According to r²SCAN, CaPt2Zn3 (space group P6/mmm) has an unscreened plasma energy of the conduction electrons of 4.74 eV, an unscreened plasma energy (minimum over polarisation directions) of 3.58 eV, a lowest plasmon energy of 7.54 eV, a −Re(ε)/Im(ε) at a wavelength of 633 nm of 1.1, a solar absorptance of an opaque sample of 30 % and a daylight transmittance of a 10 nm film of 42 %.
At the r²SCAN level, Y3As2S (space group Immm) shows an average Bader volume of Y of 15.5 Å3, an average Bader volume of As of 32.9 Å3 and an average Bader volume of S of 28.8 Å3.
According to r²SCAN, RaGa2O4 (space group P6_322) has a formation energy relative to the convex hull of 8 meV atom⁻¹, an atomisation energy per atom of 5.04 eV/atom, a density of 6.18 g/cc and a formation energy with SOC of -2.397 eV/atom.
According to r2SCAN+U shifted to the HSE06 gap, Tl4MoF7 (space group C2/m) has a direct absorption onset at α = 1 μm⁻¹ of 3.33 eV, a computed energy difference ΔE (absorption onset minus band gap) of 0.42 eV, a direct absorption onset at α = 10 μm⁻¹ of 4.16 eV, a coefficient of direct absorption for 589 nm light of 0.00 per μm and an ideal solar cell efficiency for a 0.5 μm thick absorber with direct absorption only of 2.8 %.